First-principles data

Q: What does rev-vdW-DF2 give for NH3* on C6H6-precovered Mo(110), 1.1 C6H6 nm⁻² (periodic surface cell of 1.75 square nanometres)?
A: The shortest adsorbate-to-substrate N–Mo bond distance is 2.30 Å and the longest nitrogen-hydrogen bond length in the adsorbate is 1.03 Å.